Simulation summary

| Compound | Space group | Case | Functional | Remark | Average distance between the defect P atom and 4 neighboring P atoms (64-site supercell, single k-point) [angstrom] | Total spin moment m_spin [μB] |
|---|---|---|---|---|---|---|
| zinc-blende InP | F-43m | P on In's site, charge +1, Td symmetry | r2SCAN | the structure changed as it relaxed; the cell may be too small | 2.347 | 1 |